Ir(111) surface with a (2×2) overlayer of O in fcc hollows at 0.25 ML coverage, band of the symmetric C-H stretch of CH2 bonded to C and Ir (one mode per cell) at the reacting site after the step Ru(EtCp)2 → C14H17Ru* + H* (Ru(EtCp)2 dissociates at a C-H bond of an ethyl's CH3), cell area 1.0 nm² by rev-vdW-DF2 (remark: such values missed their lab check in r2SCAN+rVV10; the product may have lower forms) → harmonic frequency 2927 cm⁻¹
4-atom Sn cluster on TiN(111) capped by 1 ML F occupying the N sites of the following layer, without surface reaction by r²SCAN+rVV10 (remark: this method missed its lab check; an idealized termination) → heaped or upright minus flat-lying energy difference 0.27 eV
reaction Rh(acac)(CO)2(g) + 2 O3(g) → Rh(s) + 3 CO2(g) + 4 CO(g) + 7/2 H2(g), acac: acetylacetonate by CCSD(T) with measured sublimation enthalpies → enthalpy of reaction at 298 K -13.24 eV
hafnium dioxide (HfO₂) (Pca2₁), La on the Hf site, charge +1, spin 1, about C1 symmetry, nucleus: Hf with 7 O at 2.02 to 2.23 Å, 2.19 Å from the atom with the most spin by PBEsol on HSE06 geometries (remark: a lower, rearranged state exists; the defect's images may have set the spin's place; the electron may be partly the host's own; the isotropic part lacks core polarization) → ¹⁷⁷Hf Fermi contact hyperfine interaction -8.75 MHz, ¹⁷⁷Hf anisotropic hyperfine parameter b (A∥ = a + 2b) -0.20 MHz
aqueous conversion of [Sb(O2)(OH)5]²⁻ (octahedral, singlet, ligand bound by 1 O) to [SbO(HO2)(OH)4]²⁻ (octahedral, singlet, ligand bound by 1 O, protonated at O), balanced by liquid water; ligand, in any protonation state: peroxide by ωB97M-V/SMD//B3LYP-D4 with 12 explicit outer waters and a learned potential's vibrations (remark: not checked against measurements; unsure by about 10 kJ/mol) → standard Gibbs free energy change at 25 °C 3.0 kJ/mol
bixbyite indium sesquioxide, O–Ti defect pair (Oᵢ–Ti_{In}), charge +1, on the In site with 6 O at 2.13 to 2.23 Å, atom: O with 1 O at 1.47 Å, 1 Ti at 2.02 Å and 2 In at 2.21 to 2.33 Å, bonded to the defect's own O by DFT (r2SCAN) → O Bader charge q (ground state) -0.69 e, Δq_Bader(O) relative to the pristine bulk 0.60 e
gaseous Pt(OH)(acac), name: (acetylacetonato)(hydroxo)platinum by ωB97M-V//ωB97X-D3(BJ) → proportion of Pt 5d character in the vertically ionised molecular orbital 52 %, proportion of O 2p character in the vertically ionised molecular orbital 37 %, proportion of Pt 6s character in the vertically ionised molecular orbital 7 %, hole-orbital RMS radius (vertical ionisation) 1.6 Å
corundum (aluminium oxide), H–Ga defect pair (Hᵢ–Ga_{Al}), charge 0, spin 1/2, about C3 symmetry, nucleus: Al with 6 O at 1.85 to 1.99 Å, 2.79 Å from the atom with the most spin, mean of 6 alike by hybrid DFT (HSE06) (remark: this charge is never the stable one; the isotropic part lacks core polarization) → a_iso(²⁷Al) -2.89 MHz, ²⁷Al dipolar hyperfine coupling b (A_∥ = a_iso + 2b) 0.65 MHz
uncovered GaN(10-10) surface, reaction WF6 → WF5* + F* (dissociative adsorption), 0.99 nm² surface cell by rev-vdW-DF2//r²SCAN+rVV10 (remark: r2SCAN+rVV10 missed its lab check on barriers; a higher saddle may lie on the way; the saddle covers only a later part of the step) → barrier height referenced to the adsorbed state 0.10 eV, apparent activation energy (TS relative to the separated reactants) -1.90 eV
Si(111) with one H on every top Si atom and 10.4 per nm² of further H added, recoil ejection of H from the surface, T = 0 K, cell area A = 1.15 nm², outward recoil ⊥ surface, outermost H bound to 1 surface Si by RPBE on r²SCAN geometries (remark: the same calculation in r2SCAN missed its lab check on differences between elements' cohesive energies) → energy cost of removing a neutral hydrogen atom with all atomic positions fixed 3.52 eV
a single In adatom on monolayer 1T-PtSe2 by r²SCAN+rVV10 (remark: this method missed its lab check on metal adatoms; may depend on the cell and k-mesh) → adsorption energy relative to the free atom (negative = bound) -1.818 eV
polar orthorhombic (Pca21) HfO2 with Sr on 3.12% of the cation sites and Nb on 6.25% of the cation sites, stress-free, one quasi-random Hf29Nb2SrO64 cell by DFT (PBEsol) (remark: not checked against measurements) → average high-frequency dielectric constant ε_∞ 5.24